According to PBEsol on r2SCAN+rVV10 geometries, perovskite CaTiO3 with 1 In for Ti and 1 interstitial H in 8 formula units (lowest arrangement found, stress-free, space group P1, pseudocubic axes a ≤ b ≤ c) (remark: not checked against measurements) has an average a-axis dynamical effective charge of hydrogen of 0.74 e, an average Born effective charge of H along the b axis of 0.90 e and a mean hydrogen Born dynamical charge along c of 0.29 e.